Simulation summary

1. shorted capacitor of wurtzite Al0.67Sc0.33N (0001) on Pt(111) and under Nb-ended NbN(111), 8 cation planes thick, ordered alloy with zigzag chains of the rarer cation, fcc Pt and rock-salt NbN strained to fit the film, abrupt single-domain model: PBEsol on r2SCAN+rVV10 geometries (remark: not checked against measurements; the top electrode is strained by up to 5.0%) energy difference between the two polarisation directions (upward minus downward) 2.29 J/m²
2. orthorhombic (Pca2_1) Hf0.5Zr0.5O2(001) ferroelectric capacitor with N-terminated TiN(111) electrodes at zero bias, 8 cation planes thick, ordered alloy, rock-salt TiN strained to fit the film, abrupt single-domain model, polarization counted from cubic fluorite, with 1/2 O added and 1/2 H added for each outermost cation at its top interface: PBEsol with a finer k-mesh on r2SCAN+rVV10 geometries (remark: not checked against measurements; an electrode reconstructed) energy difference between the two polarisation directions (upward minus downward) 0.34 J/m²
3. a shorted capacitor of polar (Pca21) Hf0.5Zr0.5O2 (111) between Rh(111) electrodes, 6 cation planes thick, ordered alloy, fcc Rh strained to fit the film, abrupt single-domain model, polarization counted from cubic fluorite, with 1/2 F added for each outermost cation at its top interface: PBEsol on r2SCAN+rVV10 geometries (remark: not checked against measurements) energy difference between the two polarisation directions (upward minus downward) -0.14 J/m²
4. wurtzite Al0.67Sc0.33N(0001) capacitor with short-circuited Mo(110) electrodes, 8 cation planes thick, ordered alloy with zigzag chains of the rarer cation, bcc Mo strained to fit the film, single domain, with Mg in place of all the outermost cations at its top interface: spin-polarized r2SCAN+rVV10 on geometries relaxed without spin (remark: not checked against measurements; an interface reacted) energy difference between the two polarisation directions (upward minus downward) 0.98 J/m²
5. shorted thin-film capacitor of wurtzite-structured AlN(0001) with Ti-terminated TiN(111) as top and bottom electrodes, 8 cation planes thick, rock-salt TiN strained to fit the film, abrupt single-domain model, with 1/3 N removed for each outermost cation at its top interface: RPBE on r2SCAN+rVV10 geometries (remark: not checked against measurements) energy difference between the two polarisation directions (upward minus downward) -0.04 J/m²